Computed values

compound & symmetry & system & theory & remark & result \\
\hline
cadmoselite (cadmium selenide) & - & F$_\text{i}$ defect, best-case growth conditions for incorporation, μ_F = -3.08 eV with the elemental standard state as zero & r²SCAN+rVV10 with HSE06 band edges & a lower state may be missing; not checked against measurements & E$_{form}$ at the VBM (q = +1) 1.46 eV; E$_{form}$ at the VBM (q = -1) 1.65 eV; defect formation energy at mid-gap 0.86 eV \\
MgO & Fm-3m & C on Mg's site, in the growth that favours it most, with chemical potentials relative to the elements of 0 eV for C and -3.4 eV for Mg & r²SCAN with HSE06 band edges & an unsure finite-size correction; not checked against measurements & E$_{form}$ at the VBM (q = -3) 22.70 eV; E$_{form}$ at the VBM (q = -4) 29.66 eV \\
rhombohedral barium titanate & - & F$_\text{i}$ defect, best-case growth conditions for incorporation, μ_F = -3.37 eV with the elemental standard state as zero & r²SCAN with HSE06 band edges & a lower state may be missing; not checked against measurements & E$_{form}$ at the VBM (q = +1) 0.85 eV; E$_{form}$ at the VBM (q = 0) 4.13 eV; E$_{form}$ at the VBM (q = -1) 6.16 eV; defect formation energy at mid-gap 2.83 eV \\
orthorhombic ordered Hf$_{0.5}$Zr$_{0.5}$O$_2$ & Cmmm, #65 & N$_\text{O}$ defect, Wyckoff 4g, CN = 1 (Hf) + 2 (Zr), ⟨d⟩ = 2.10 Å, best-case growth for incorporation, μ − μ(element) = -1.03 eV for N and -4.13 eV for O & r²SCAN with HSE06 band edges & the host itself is unstable; the chemical potentials are unsure; not checked against measurements & E$_{form}$ at the VBM (q = +4) -3.11 eV; E$_{form}$ at the VBM (q = +3) -1.49 eV; E$_{form}$ at the VBM (q = +2) -0.19 eV; E$_{form}$ at the VBM (q = +1) 1.37 eV; E$_{form}$ at the VBM (q = 0) 2.37 eV; E$_{form}$ at the VBM (q = -1) 4.17 eV \\